Calculated properties

BaMg2O3 (space group Immm), (100) surface, 5.3 Å film; r2SCAN+D3(BJ) (remark: doubtful: it includes the strain energy of another functional's geometry); surface formation energy 1.65 J/m2
BaCuBiSe₃ (space group P1̄); r2SCAN+rVV10; computed widest DOS gap near the Fermi level EF 0.816 eV; computed E_LUMO − E_HOMO 0.816 eV
Rb₂NaMnH₆ (space group P3̄m1); r2SCAN+SOC; electron band mass 1.34 m0
Y₂Cu₄Al₃Ga (space group Amm2); DFT (PBEsol); volume per atom 16.9 Å³/atom
Ti₂VO₆ (space group Pnnm), (100)-oriented surface, film thickness 4.7 Å; HSE06 hybrid DFT; ionization potential 7.06 eV
Sc2Se3 (space group R-3m); TASK; harmonic average of the effective mass of holes over crystal directions 0.805 m0
MnFe₃B₄ (space group Pmm2), Oᵢ⁰, 32-atom supercell, elemental reference states; DFT (PBEsol); ΔEf 3.45 eV
CoCu2Al3 (space group P3m1), (11-20) surface, 4.1 Å film; r2SCAN+rVV10; computed band gap 0.00 eV
CoMnVS₄ (space group Cm); r2SCAN meta-GGA (remark: doubtful); volume per atom 15.7 Å³/atom
Ba₄Ga₃Ge (space group Pmm2), Ge_Ga⁰ (site 2 of 3), 32-atom supercell, elemental reference states; SevenNet-0 (machine-learned potential); ΔEf -0.17 eV
LaZr₂Ir₂ (space group I4/mmm), (100)-oriented surface, film thickness 9.0 Å; DFT (PBEsol); surface formation energy 1.70 J/m2
NiBiO₄ (space group I4₁md), (110)-oriented surface, film thickness 9.5 Å; PBEsol+DMFT; largest paramagnetic-state d-shell local moment at long times 0.925 μB; largest instantaneous d-shell magnetic moment 1.395 μB
ordered Sb₂Se₀.₅Te₂.₅ (space group R3m), Ge_Sb (site 2 of 4), 1/16 substitution; optB88-vdW; computed widest DOS gap near the Fermi level EF 0.287 eV; computed E_LUMO − E_HOMO 0.000 eV
Ni₃CuSn₃ (space group Cm), (010)-oriented surface, film thickness 8.1 Å; r2SCAN meta-GGA; workfunction 4.51 eV
Po (space group Pm-3m), (001) surface, 9.9 Å film; HSE12s; computed band gap 0.00 eV [lab value: bulk Po (Pm-3m): band gap 0 eV (metallic, no gap)]
Pt7Ge (space group Fm-3m), neutral Ge-on-Pt antisite (next to 12 Pt), 32-atom cell; DFT-LDA; density of states N(E) averaged over approximately EF ± 0.4 eV 0.881 states/eV per atom
Nb₄W₃Mo₄ (space group C2/m), (110)-oriented surface, film thickness 8.9 Å; r2SCAN+SOC (remark: doubtful: it includes the strain energy of another functional's geometry); surface formation energy 3.06 J/m2
CuAgHgSiSe₂Te₂ (space group Aem2); MACE-MPA-0+D3(BJ) (machine-learned potential); elastic Debye temperature θD 163.2 K
Sr₃MgIn₂ (space group P4/mmm); PET-OMat-S (machine-learned potential) (remark: doubtful: it relaxed to a cell whose proportions differ from the given one's by over 8%); bulk modulus 26 GPa
stannite CCdTS (space group I4̄2m), Si_Cu, 1/8 substitution; r2SCAN meta-GGA; a 5.570 angstrom; c 11.35 angstrom; doped-site bond distance d_avg, averaged over the 4 nearest neighbours 2.142 angstrom; change in average atomic volume 3.525 %
HfIrIn (space group P6̄2m); r2SCAN meta-GGA; volume per atom 18.5 Å³/atom
MgIr₂Sn₂ (space group Pmmn), V_Ir⁰ (8-fold site), 30-atom supercell, elemental reference states; DFT (PBEsol); ΔEf 0.82 eV
MgB4 (space group Pnma), (001) surface, 3.7 Å film; r2SCAN meta-GGA; mean nearest-neighbour distance 1.804 angstrom; film thickness t from the outermost nuclear positions 2.289 angstrom; shortest interatomic distance 1.659 angstrom
Ba₈AuIn₂ (space group C2/m), (110)-oriented surface, film thickness 11.2 Å; HSE06 hybrid DFT; computed band gap 0.00 eV